Computed values

crystal, space group, method, remark, result
PtSe4Sn, P2/m, vdW-DF2, doubtful, density of electronic states g(E) within roughly 0.2 eV on either side of the Fermi level 0.074 states/eV per atom
HgSe2Sn, R-3m, WC, -, density of electronic states g(E) within roughly 0.2 eV on either side of the Fermi level 0.409 states/eV per atom; average v_F 6.632 10⁵ m/s
MgY4ScOs2, R-3m, optB88-vdW, -, density of electronic states g(E) within roughly 0.2 eV on either side of the Fermi level 0.835 states/eV per atom
Ga2NbTi, Pmmm, SCAN, -, density of electronic states g(E) within roughly 0.2 eV on either side of the Fermi level 0.442 states/eV per atom; average v_F 5.171 10⁵ m/s